HfFe2In (P4/mmm)
functional: DFT-HSE06
density of electronic states g(E) within roughly 0.2 eV on either side of the Fermi level: 0.382 states/eV per atom
spin polarisation near the Fermi level: 12.45 %
largest on-site spin moment: 2.414 μ_B

RuCo6Ag3 (P3m1), uniaxially strained by +2.4% along [1-100]
functional: DFT-HSE06
density of electronic states g(E) within roughly 0.2 eV on either side of the Fermi level: 0.328 states/eV per atom
spin polarisation near the Fermi level: -27.50 %
largest on-site spin moment: 2.371 μ_B

Cs2CuBrCl6 (I4/mmm), +4.5% shear strain between [001] and [100]
functional: CAM-B3LYP
calculated minimum direct band gap: 4.191 eV

ordered In1.75Ga0.25AsBi (Pm)
functional: SG4
remark: doubtful: it includes the strain energy of another functional's geometry
formation energy: 0.03 eV per atom

PoSbBr (P3m1)
functional: r2SCAN+D3(BJ)
second-order elastic constant C13: 17.00 GPa
second-order elastic constant C33: 36.10 GPa
second-order elastic constant C44: 14.87 GPa
polycrystalline Poisson's ratio ν (Hill average): 0.266

Sr3Bi2Se6 (R-3m)
functional: HSE06+D3
calculated minimum direct band gap: 1.358 eV

Sc2TaCo2 (Cmmm)
functional: MACE-MPA-0 (machine-learned potential)
formation energy: -0.16 eV per atom

AlB2N3 (C2/m)
functional: vdW-DF
remark: doubtful
hole effective mass mh* harmonically averaged over directions: 1.144 m₀